Computed values

compound  symmetry  case  method  result
α-Al2O3  -  N_O, neutral, 1 unpaired electron  r2SCAN  distance from N to Al (the 2 nearest Al) 1.89 Å; stretching force constant between N and Al (the 2 nearest Al) 9.8 eV/Å²; distance from N to Al (the 3rd to 4th nearest Al) 2.01 Å; stretching force constant between N and Al (the 3rd to 4th nearest Al) 2.1 eV/Å²
wurtzite AlN  #186  -  r2SCAN  distance from N to Al (the 3 nearest Al) 1.89 Å; stretching force constant between N and Al (the 3 nearest Al) 9.0 eV/Å²; distance from N to Al (the 4th nearest Al) 1.90 Å; stretching force constant between N and Al (the 4th nearest Al) 8.2 eV/Å²